Simulation summary

crystal  theory  shortest distance across [Å]  interface dipole [eV]
YNiSb(100) with a Nb5B6(010) overlayer  r²SCAN+rVV10  2.17  0.706